Compound	Symmetry	Case	Theory	Remark	Result	measured
Au1 Sr2	P-3m1	-	MS0	-	electronic DOS in a window of about ±0.4 eV centered on the Fermi energy 0.699 states/eV per atom	-
Nb1 Se2 Sn1	P-6m2	-	LAK	-	electronic DOS in a window of about ±0.4 eV centered on the Fermi energy 0.410 states/eV per atom	-
L10 MnPd	P4/mmm	-	LDA (VWN)	-	electronic DOS in a window of about ±0.4 eV centered on the Fermi energy 0.502 states/eV per atom; largest single-site spin moment (m_max) 3.724 μB	MnPd (CuAuI type, P4/mmm): ordered moment 4.4 μB (for Mn, 298 K, neutron diffraction)
Fe3 Ni2	I4/mmm	-	SOGGA	-	electronic DOS in a window of about ±0.4 eV centered on the Fermi energy 0.907 states/eV per atom; spin polarisation of the electronic states near the Fermi level -7.14 %; largest single-site spin moment (m_max) 2.516 μB	Fe0.6Ni0.4 (alloy, Fm-3m): ordered moment 2.44 μB (polycrystal, for Fe, 298 K, disordered, neutron scattering)
TiSnS3Se	C2/m	-	DFT (PBEsol)	-	electronic DOS in a window of about ±0.4 eV centered on the Fermi energy 0.275 states/eV per atom; Voigt–Reuss–Hill shear modulus 22.09 GPa; isotropic Young's modulus in the Voigt–Reuss–Hill (VRH) scheme 55.91 GPa; Poisson's ratio (Voigt–Reuss–Hill average) 0.266; longitudinal sound velocity v_l (polycrystalline) 3.996 km/s; polycrystalline transverse sound velocity 2.257 km/s	-
ordered ScSi0.5Ge0.5	Pm	-	rSCAN	-	electronic DOS in a window of about ±0.4 eV centered on the Fermi energy 0.484 states/eV per atom	-
silver(II) sulphate (AgSO4)	P-1	-1.5% biaxial strain parallel to (010)	r2SCAN meta-GGA	-	electronic DOS in a window of about ±0.4 eV centered on the Fermi energy 0.318 states/eV per atom; E_strained − E_unstrained 0.814 meV atom⁻¹; ⟨σ_∥⟩ (tension positive) -0.646 GPa	-
Sb1 Sc1 Se1	P4/nmm	-	HSE06 hybrid DFT	-	electronic DOS in a window of about ±0.4 eV centered on the Fermi energy 0.354 states/eV per atom	-
Mo3 Ta1	Immm	-	DFT (PBEsol)	-	electronic DOS in a window of about ±0.4 eV centered on the Fermi energy 0.517 states/eV per atom; frequency of the highest optical mode at Γ in the computed cell 261.0 1/cm	-
Ag1 Au5 Cd2	I4/mmm	-	r2SCAN+rVV10	-	electronic DOS in a window of about ±0.4 eV centered on the Fermi energy 0.278 states/eV per atom	-
Ge2 Si2 Ta3 Te4 Zr1	Fmm2	-	SOGGA11	-	electronic DOS in a window of about ±0.4 eV centered on the Fermi energy 0.409 states/eV per atom	-
Ba1 Cu1 Sn3	I4mm	-	SOGGA11	doubtful	electronic DOS in a window of about ±0.4 eV centered on the Fermi energy 0.268 states/eV per atom	-
Cu1 Sn1	P2/m	-	PBEsol+D3(BJ)	-	electronic DOS in a window of about ±0.4 eV centered on the Fermi energy 0.385 states/eV per atom	-
Al1 Co3 V2	P4/mmm	-	HISS	-	electronic DOS in a window of about ±0.4 eV centered on the Fermi energy 0.292 states/eV per atom; spin polarisation of the electronic states near the Fermi level 2.23 %; largest single-site spin moment (m_max) 1.873 μB	-
P1 S1 Sc2	C2/m	-	r2SCAN-L	-	electronic DOS in a window of about ±0.4 eV centered on the Fermi energy 0.399 states/eV per atom	-
HfW2N3	R32	-	HSE06 hybrid DFT	-	electronic DOS in a window of about ±0.4 eV centered on the Fermi energy 0.309 states/eV per atom	-
Ca2 Pd1 Zn2	C2/m	-	HISS	-	electronic DOS in a window of about ±0.4 eV centered on the Fermi energy 0.375 states/eV per atom	-
Al1 Fe3 Si2	P4/mmm	-	DFT (PBEsol)	-	electronic DOS in a window of about ±0.4 eV centered on the Fermi energy 0.634 states/eV per atom	-
Co3NiMn4	Im-3m	-	DFT (PBEsol)	-	electronic DOS in a window of about ±0.4 eV centered on the Fermi energy 0.886 states/eV per atom; spin polarisation of the electronic states near the Fermi level 49.29 %; Voigt–Reuss–Hill shear modulus 106.7 GPa; isotropic Young's modulus in the Voigt–Reuss–Hill (VRH) scheme 271.9 GPa; frequency of the highest optical mode at Γ in the computed cell 313.7 1/cm; largest single-site spin moment (m_max) 2.964 μB	-
Al2 Ga1 Pt3 Y6	C2	-	optB86b-vdW	-	electronic DOS in a window of about ±0.4 eV centered on the Fermi energy 0.846 states/eV per atom	-
Ag6 In1	C2/m	-	r2SCAN+SOC	-	electronic DOS in a window of about ±0.4 eV centered on the Fermi energy 0.268 states/eV per atom	-
ordered PtSe1.2Te0.8	P3m1	external pressure of 0.5 GPa	BEEF-vdW	-	electronic DOS in a window of about ±0.4 eV centered on the Fermi energy 0.365 states/eV per atom	-
Hg1 Pb1 Sn2 Te4	P2/m	-	DFT-LDA	-	electronic DOS in a window of about ±0.4 eV centered on the Fermi energy 0.354 states/eV per atom	-
FePtNi10	C2/m	-	r2SCAN+rVV10	-	electronic DOS in a window of about ±0.4 eV centered on the Fermi energy 0.950 states/eV per atom; spin polarisation of the electronic states near the Fermi level -69.59 %; largest single-site spin moment (m_max) 3.248 μB	-
Sn2 Ti1	I4/mcm	-	r2SCAN meta-GGA	-	electronic DOS in a window of about ±0.4 eV centered on the Fermi energy 0.553 states/eV per atom; frequency of the highest optical mode at Γ in the computed cell 284.1 1/cm	-
Pb1 Rh2 Si1 Y2	Imma	-	r2SCAN meta-GGA	-	electronic DOS in a window of about ±0.4 eV centered on the Fermi energy 0.663 states/eV per atom; frequency of the highest optical mode at Γ in the computed cell 309.0 1/cm; mixing energy relative to YRhSi and YRhPb in the P4/nmm structure 59.16 meV atom⁻¹	-
Bi1 In1 O2	C2/m	-	HLE17	-	electronic DOS in a window of about ±0.4 eV centered on the Fermi energy 0.140 states/eV per atom	-
MgIn3Sc4Ni2	Amm2	-	r2SCAN meta-GGA	-	electronic DOS in a window of about ±0.4 eV centered on the Fermi energy 0.647 states/eV per atom; frequency of the highest optical mode at Γ in the computed cell 239.2 1/cm; mixing energy relative to Mg2Sc2Ni and In2Sc2Ni in the I4/mmm structure -49.74 meV atom⁻¹	-
Ag2 Cu1 O1	C2/m	-	r2SCAN meta-GGA	-	electronic DOS in a window of about ±0.4 eV centered on the Fermi energy 0.275 states/eV per atom; frequency of the highest optical mode at Γ in the computed cell 433.6 1/cm; mixing energy relative to Ag3O and Cu3O in the P-31m structure 11.87 meV atom⁻¹	-
Cu3NiAl8	Pm-3m	-	MS-B86bl	doubtful	electronic DOS in a window of about ±0.4 eV centered on the Fermi energy 0.280 states/eV per atom	-
C1 N5 Ti2 W4	P3m1	-	DFT (PBEsol)	-	electronic DOS in a window of about ±0.4 eV centered on the Fermi energy 0.425 states/eV per atom	-
Cd2 Cu1	Fm-3m	-	r2SCAN meta-GGA	-	electronic DOS in a window of about ±0.4 eV centered on the Fermi energy 0.380 states/eV per atom; frequency of the highest optical mode at Γ in the computed cell 176.2 1/cm	-